r2SCAN+rVV10 run on ScSbTe(111) slab [P4/nmm, #129] finished: surface energy = 0.6 J/m2
r²SCAN run on Zn₄HgSr(213̄0) slab [P6̄m2, #187] finished: surface energy = 0.8 J/m2